Computed values

According to r2SCAN meta-GGA, the Cd$_{4}$SSe$_{3}$(010) surface in C2/m (7.9 Å thick) has a mean NN distance of 2.622 Å, a vertical distance between the film's topmost and bottommost nuclei of 6.330 Å and a minimum atomic pair distance r$_{min}$ of 2.546 Å.
At the r2SCAN meta-GGA level, the PtCs$_{4}$O$_{4}$(100) surface in I4/m (8.5 Å thick) shows a mean NN distance of 2.335 Å, a vertical distance between the film's topmost and bottommost nuclei of 7.987 Å and a minimum atomic pair distance r$_{min}$ of 1.924 Å.
At the r2SCAN meta-GGA level, the (11-20) surface of CoNiCuAl2 in P3m1 (5.9 Å film) shows a mean NN distance of 2.365 Å, a vertical distance between the film's topmost and bottommost nuclei of 3.991 Å and a minimum atomic pair distance r$_{min}$ of 2.298 Å.
According to rVV10, a sheet of Li2UBr6 in P-31c (2 layers) (remark: not the ground state) has a mean NN distance of 2.773 Å, a thickness between the outermost atoms of 9.481 Å and an avg. interlayer spacing of 6.314 Å.
At the DFT (PBEsol) level, the Cr$_{2}$Sc$_{2}$CSi$_{2}$(010) surface in C2/m (8.6 Å thick) shows a mean NN distance of 2.108 Å, a vertical distance between the film's topmost and bottommost nuclei of 7.260 Å and a minimum atomic pair distance r$_{min}$ of 1.818 Å.
According to r2SCAN meta-GGA, the Fr$_{3}$OI(10-10) surface in P6$_{3}$/mmc (14.1 Å thick) has a mean NN distance of 3.119 Å, a vertical distance between the film's topmost and bottommost nuclei of 11.71 Å and a minimum atomic pair distance r$_{min}$ of 2.848 Å.
At the r2SCAN meta-GGA level, the Ni$_{2}$Pt$_{2}$W(100) surface in C2/m (9.0 Å thick) shows a mean NN distance of 2.551 Å, a vertical distance between the film's topmost and bottommost nuclei of 8.218 Å and a minimum atomic pair distance r$_{min}$ of 2.525 Å.
At the r2SCAN meta-GGA level, the (0001) surface of Fe6ZrGe4 in R-3m (13.1 Å film) (remark: not the ground state) shows a mean NN distance of 2.545 Å, a vertical distance between the film's topmost and bottommost nuclei of 12.41 Å and a minimum atomic pair distance r$_{min}$ of 2.485 Å.
At the r2SCAN meta-GGA level, the (10-10) surface of Mg3Ir2PtIn3 in P-62m (6.6 Å film) shows a mean NN distance of 2.689 Å, a vertical distance between the film's topmost and bottommost nuclei of 5.361 Å and a minimum atomic pair distance r$_{min}$ of 2.650 Å.
At the DFT (PBEsol) level, the Al$_{7}$In$_{6}$(10-11) surface in R-3m (14.3 Å thick) shows a mean NN distance of 2.898 Å, a vertical distance between the film's topmost and bottommost nuclei of 13.80 Å and a minimum atomic pair distance r$_{min}$ of 2.743 Å.
According to r2SCAN meta-GGA, the CuPdLa$_{2}$Ge$_{2}$(11-20) surface in P-6m2 (4.3 Å thick) has a mean NN distance of 2.611 Å, a vertical distance between the film's topmost and bottommost nuclei of 2.528 Å and a minimum atomic pair distance r$_{min}$ of 2.366 Å.
According to r2SCAN meta-GGA, the (001) surface of BaRhIn2 in Cmcm (8.0 Å film) has a mean NN distance of 2.775 Å, a vertical distance between the film's topmost and bottommost nuclei of 6.811 Å and a minimum atomic pair distance r$_{min}$ of 2.682 Å.
At the r2SCAN meta-GGA level, a (11-20)-oriented surface of lanthanum platinum bismuthide (LaPtBi) in P6$_{3}$mc (9.4 Å thick) shows a mean NN distance of 2.815 Å, a vertical distance between the film's topmost and bottommost nuclei of 8.116 Å and a minimum atomic pair distance r$_{min}$ of 2.770 Å.
At the r2SCAN meta-GGA level, the (0001) surface of Ag3Zn3In in P63/m (4.6 Å film) shows a mean NN distance of 2.747 Å, a vertical distance between the film's topmost and bottommost nuclei of 2.949 Å and a minimum atomic pair distance r$_{min}$ of 2.717 Å.
At the r2SCAN meta-GGA level, the (11-20) surface of Hf4C2AsSe in P-6m2 (8.5 Å film) shows a mean NN distance of 2.335 Å, a vertical distance between the film's topmost and bottommost nuclei of 7.593 Å and a minimum atomic pair distance r$_{min}$ of 2.163 Å.
At the DFT (PBEsol) level, the Zn$_{3}$Au$_{3}$Ti(10-11) surface in R-3 (11.0 Å thick) shows a mean NN distance of 2.566 Å, a vertical distance between the film's topmost and bottommost nuclei of 8.867 Å and a minimum atomic pair distance r$_{min}$ of 2.489 Å.